First-principles data

According to HSE06, substitutional Zn on the Hg site in SnHgCu2S2Te2 (space group #42) (substituted fraction x = 1/4) has an energy of substitution of -0.9 eV.
At the PBEsol level, Ge substituting for Ti in TiO2-II (space group Pbcn) (1 in 8) shows an energy of substitution of 4.3 eV.
According to r²SCAN, substitutional Sb on the Si site in full-Heusler Co2MnSi (substituted fraction x = 1/8) has an energy of substitution of 1.8 eV.
At the r²SCAN level, substitutional Ti on the La site in NiLaSrO4 (space group #63) (substituted fraction x = 1/4) (remark: doubtful) shows an energy of substitution of 0.3 eV.
At the HSE06 level, substitutional Mo on the Ta site in PdTa (space group #129) (substituted fraction x = 1/16) shows an energy of substitution of 1.4 eV.
According to r²SCAN+D3(BJ)-ATM, substitutional Cl on the S site (site 1 of 2) in SnHgAg2S3Se (space group #8) (substituted fraction x = 1/12) (remark: doubtful: it includes the strain energy of another functional's geometry) has an energy of substitution of 0.2 eV.
According to MS1, substitutional Sb on the Se site in Fe3Sr2O3Se2 (space group #55) (substituted fraction x = 1/8) (remark: doubtful: it includes the strain energy of another functional's geometry) has an energy of substitution of 2.0 eV.
According to r²SCAN, substitutional Mg on the Cu site in Cu3YSe3 (space group #148) (substituted fraction x = 1/12) has an energy of substitution of -0.2 eV.
According to r²SCAN, substitutional Mn on the Co site in TiCoScSi2 (space group #12) (substituted fraction x = 1/6) has an energy of substitution of 0.9 eV.
At the r²SCAN level, substitutional Zr on the Y site in Ir2YSi2 (space group #67) (substituted fraction x = 1/6) shows an energy of substitution of 0.7 eV.
At the PET-OMat-S (machine-learned potential) level, substitutional Cl on the S site (site 2 of 4) in SrB2S4 (space group #9) (substituted fraction x = 1/24) shows an energy of substitution of 0.4 eV.
According to r²SCAN, Pb substituting for Ge in half-Heusler TiPtGe (space group F-43m) (1 in 8) has an energy of substitution of 1.4 eV.